Simulation summary

SrPbPI, sheet, two layers, turned 180°, Pb over Sr by r2SCAN+rVV10 (remark: doubtful) → electron work function 6.24 eV
Al<sub>2</sub>CuS<sub>4</sub>, ultrathin sheet, two layers, turned 180°, S over S by PBEsol+D3(BJ) (remark: doubtful) → electron work function 6.62 eV